r2SCAN + Landauer transport gives the bcc Mo(110) / D022 Al3V(112) junction (stack given from the bottom upwards, 11:3 matched surface cells, coherency strain up to 0.7%, azimuthal misorientation 18° between successive crystals' close-packed rows) (remark: this method missed its lab check on sharp joins of pure metals; an idealized interface; sensitive to the cell, as the crystal has few channels) a specific resistance of the spin-up channel of 24.0 fΩ m² and a spin-down specific resistance of 26.0 fΩ m².
r2SCAN+rVV10 gives the reaction Ni* + Cl* + CH3COOH(g) → Ni(CH3COO)* + HCl(g) at a top Ni atom (originally bonded to 5 Cl) on NiCl2(10-14) (1.44 nm² cell) (remark: not checked against measurements) a reaction energy for uptake of the ligand of 0.25 eV.
rev-vdW-DF2 gives CHCHCCCHCHCC/IrAl(110) with mixed Al/Ir termination (remark: this method missed its lab check) an energy of formation from CH₄(g) and H₂(g) of 10.15 eV.
DFT-r2SCAN predicts that the Te–vacancy pair in diamond cubic silicon (net spin moment: 1 μB for charge +1, 2 μB for charge 0) (remark: the spin is unsure; the carrier changes its orbital on the way; such barriers missed their lab check, and real ones can be far lower) has an E_b (Marcus), electron capture, q = +1 of 0.18 eV and a Marcus barrier for hole capture in charge state 0 of 0.02 eV.
r2SCAN + Landauer transport gives Sc at the symmetric (10-12)[1-210] tilt GB in Ru (hcp) (substituted for Ru, areal solute concentration 1.46 atoms/nm²) (remark: this method missed its lab check on pure metals' clean boundaries; may not be converged) a solute contribution to the specific grain boundary resistance of 0.024 fΩ m², a specific resistance (resistance × area) of 0.568 fΩ m², a mean reflection coefficient for electrons of 49.8 % and a conductance per area from the Landauer formula of 0.8759 ×10¹⁵ S/m².
DFT-PBEsol gives diffusion of the interstitial O along the Σ3 (112)[1-10] symmetric tilt grain boundary in CsCl-type RhAl (remark: not checked against measurements) a migration energy along [1-10] of 1.25 eV, a migration energy along [11-1] of 1.67 eV, a minimum migration barrier over directions, relative to the bulk value of 0.99 eV and a migration barrier in the easiest direction minus the bulk's, plus the segregation energy of -0.70 eV.
DFT-r2SCAN gives interstitial H in amorphous In-Ga-Zn oxide (In:Ga:Zn = 10:1:1) (177-atom sample no. 5) (remark: a learned potential made the glass; the activation energy is too high, to judge by measurements) a percolation threshold energy for long-range hopping above the most stable site, charge state +1 of 1.26 eV.
harmonic transition-state theory on r2SCAN+rVV10//rev-vdW-DF2 gives the reaction Ti(CH3NCH2)* → Ti* + CH3NCH2* on Si-terminated C54-TiSi2(111) (remark: the same calculation in rev-vdW-DF2 missed its lab check on barriers; the saddle has no imaginary mode on a rigid slab; an earlier saddle may be higher) a log10(k_1/s⁻¹), forward step, T = 200 °C of 1.9, a log10(k_1/s⁻¹), forward step, T = 300 °C of 3.6, a log10(k_1/s⁻¹), forward step, T = 400 °C of 4.9 and a log10 of the reverse rate coefficient in s⁻¹ per surface site at 300 °C, for unit coverages of the reacting species of 4.5.